First-principles data

compound & case & theory & remark & result \\
\hline
the reaction HCOO* → CO2* + H* on Ru(0001) & - & RPBE//rev-vdW-DF2 & - & barrier height from the adsorbed reactant to the transition state 0.86 eV \\
CHCHCHCHCHCHCCH(ads) → CHCHCHCHCCH(ads) + C2H2(ads) on Al-terminated theta-CuAl2(001) & - & optB88-vdW//rev-vdW-DF2 & the same calculation in rev-vdW-DF2 missed its lab check; the surface itself rearranges & barrier height from the adsorbed reactant to the transition state 1.56 eV \\
Al–Cl bond cleavage in adsorbed AlCl on Mo(321), leaving Al* and Cl* & - & r2SCAN+rVV10//rev-vdW-DF2 & the same calculation in rev-vdW-DF2 missed its lab check & barrier height from the adsorbed reactant to the transition state 0.11 eV; TS energy vs. gas-phase reactant -4.10 eV \\
loss of one H atom from adsorbed CH3CH2OH to the Rh(111) surface, leaving CH2CH2OH* and H* & - & rev-vdW-DF2 & this method missed its lab check & barrier height from the adsorbed reactant to the transition state 0.64 eV; TS energy vs. gas-phase reactant -0.12 eV \\
the reaction cyclo[CH(SiH2)CHCHCHCH]* → (Cp)* + SiH2* on Si-terminated CoSi2(111) & - & RPBE//rev-vdW-DF2 & - & barrier height from the adsorbed reactant to the transition state 0.34 eV \\
MoO2(HBr)(NH)* → MoO2(NH)* + HBr* on the Mo/N-terminated β-Mo2N(001) surface & - & optB88-vdW//rev-vdW-DF2 & the same calculation in rev-vdW-DF2 missed its lab check; only an estimate, as no saddle converged & barrier height from the adsorbed reactant to the transition state 0.54 eV \\
splitting of surface-bound BO into adsorbed boron and oxygen atoms on Al-terminated Al3Ti(110) & - & RPBE//rev-vdW-DF2 & - & barrier height from the adsorbed reactant to the transition state 1.45 eV \\
Al(acac)Cl2* → Al(acac)Cl* + Cl* on the Al/Rh-terminated RhAl(110) surface & acac: acetylacetonate & RPBE//rev-vdW-DF2 & the reactant is unbound in this method, so this means little & barrier height from the adsorbed reactant to the transition state 0.41 eV \\
SiBr2I* → SiBrI* + Br* on the Si-terminated C54-TiSi2(111) surface & - & optB88-vdW//rev-vdW-DF2 & the same calculation in rev-vdW-DF2 missed its lab check & barrier height from the adsorbed reactant to the transition state 0.16 eV \\
the reaction CH3NHCHCH2* → CH3NHCHCH* + H* on Co/Si-terminated CoSi(100) & - & RPBE//rev-vdW-DF2 & - & barrier height from the adsorbed reactant to the transition state 0.82 eV; TS energy vs. gas-phase reactant 0.11 eV \\
loss of one F atom from adsorbed CF2O to the Cu(111) surface, leaving CFO* and F* & - & RPBE//rev-vdW-DF2 & - & barrier height from the adsorbed reactant to the transition state 1.07 eV; TS energy vs. gas-phase reactant 1.17 eV \\
Al–C2H5 bond cleavage in Al(Me-amd)(C2H5)* to give Al(Me-amd)* and C2H5* on the Al/Ni-terminated (110) surface of NiAl & Me-amd: N,N'-dimethylacetamidinate & RPBE//rev-vdW-DF2 & - & barrier height from the adsorbed reactant to the transition state 0.59 eV \\
dissociation of adsorbed CH2NH2 into CH2NH* and H* on Si-terminated t-WSi2(112) (tetragonal) & - & RPBE//rev-vdW-DF2 & - & barrier height from the adsorbed reactant to the transition state 1.11 eV \\
H elimination from cyclo[CH2CH2CH2CH2CH2CH2CH2CH]* to give cyclo[CH2CH2CH2CH2CH2CH2CHCH]* + H* on the Si-terminated (011) face of IrSi (b < a < c) & - & r2SCAN+rVV10//rev-vdW-DF2 & the same calculation in rev-vdW-DF2 missed its lab check & barrier height from the adsorbed reactant to the transition state 1.00 eV \\
SiHF3(ads) → SiF3(ads) + H(ads) on Si-terminated PtSi(011) (axes b < a < c) & - & r2SCAN+rVV10//rev-vdW-DF2 & the same calculation in rev-vdW-DF2 missed its lab check & barrier height from the adsorbed reactant to the transition state 0.35 eV; TS energy vs. gas-phase reactant 0.08 eV \\
reaction Ni(iPr-amd)2* → Ni(CH3CH(CH3)NC(CH2)NCH(CH3)CH3)(iPr-amd)* + H* on Ni/Si-terminated NiSi(111) precovered with 2.6 Si per nm² & 1.54 nm² cell, iPr-amd: N,N'-diisopropylacetamidinate & optB88-vdW//rev-vdW-DF2 & the same calculation in rev-vdW-DF2 missed its lab check on clean surfaces' barriers; the surface itself rearranges; the layer rearranges into a higher form than its reference, and a lower one may exist & barrier height from the adsorbed reactant to the transition state 2.45 eV \\
SiCl3OC(CH3)(CHC(CH3)(O))* → SiCl2OC(CH3)(CHC(CH3)(O))* + Cl* on Si-terminated NiSi2(111) & - & r2SCAN+rVV10//rev-vdW-DF2 & the same calculation in rev-vdW-DF2 missed its lab check; a lower, chelated state may have been missed & barrier height from the adsorbed reactant to the transition state 1.09 eV \\
the reaction SiCl3F* → SiCl3* + F* on Mo/Si-terminated tetragonal MoSi2(110) & - & optB88-vdW//rev-vdW-DF2 & the same calculation in rev-vdW-DF2 missed its lab check; only an estimate, as no saddle converged & barrier height from the adsorbed reactant to the transition state 0.95 eV; TS energy vs. gas-phase reactant -0.86 eV \\
SiH2(ads) → SiH(ads) + H(ads) on Si-terminated Mo5Si3(110) & - & rev-vdW-DF2 & this method missed its lab check & barrier height from the adsorbed reactant to the transition state 0.32 eV \\
loss of one H atom from adsorbed CHOH to the Ni(111) surface, leaving COH* and H* & - & optB88-vdW//rev-vdW-DF2 & the same calculation in rev-vdW-DF2 missed its lab check & barrier height from the adsorbed reactant to the transition state 0.12 eV \\
reaction Al(CH3CH(CH3)O)* → Al* + CH3CH(CH3)O* on Al-terminated γ-TiAl(110) & - & rev-vdW-DF2 & this method missed its lab check; the saddle has no imaginary mode on a rigid slab & barrier height from the adsorbed reactant to the transition state 0.72 eV \\
migration of the cyclo[C(CHCH3)CHCHCHCH] ligand from Ir(cyclo[C(CHCH3)CHCHCHCH])(cod)* onto the Ir(111) surface, leaving Ir(cod)* & cod: 1,5-cyclooctadiene & r2SCAN+rVV10//rev-vdW-DF2 & the same calculation in rev-vdW-DF2 missed its lab check & barrier height from the adsorbed reactant to the transition state 0.43 eV \\
decomposition of chemisorbed or physisorbed Al(CH2CHCH2)Cl2 to surface-bound Al(CH2CHCH2)Cl and Cl on Al/Ir-terminated IrAl(110) & - & optB88-vdW//rev-vdW-DF2 & the same calculation in rev-vdW-DF2 missed its lab check & barrier height from the adsorbed reactant to the transition state 0.23 eV; TS energy vs. gas-phase reactant -2.54 eV \\